Calculated properties

compound & case & method & remark & ¹¹⁵In nuclear quadrupole coupling constant (C_Q) [MHz] \\
\hline
a-InGaZnO$_{4}$ model prepared by cooling at 270 K/ps & In atom (bonded to 5 O; 3.43 Å from the defect) at an O vacancy holding two H (charge +2; as one H on metal and a hydroxyl; the missing O was bonded to 2 In and 2 Zn; nearest metals Zn at 1.7 Å, Zn at 1.9 Å, In at 2.9 Å, In at 3.4 Å and Ga at 3.5 Å) & HSE06 on r²SCAN geometries & such values missed their lab check, which had only other elements; a learned potential made the glass; includes a lasting rearrangement of the glass; the sign means little, as η is near 1 & -237 \\